Calculated properties

At the vdW-DF3-opt2 level, Ga2Se5 (C2/m) shows a formation energy of -0.38 eV/atom.
At the r2SCAN+DMFT at 600 K with a fixed double counting, paramagnetic level, Fe7Al12 (P-1) shows a paramagnet's gap by DMFT of 0.0 eV, a largest instantaneous local moment along one axis by DMFT of 1.92 μB and a paramagnet's largest lasting local moment along one axis by DMFT of 0.99 μB.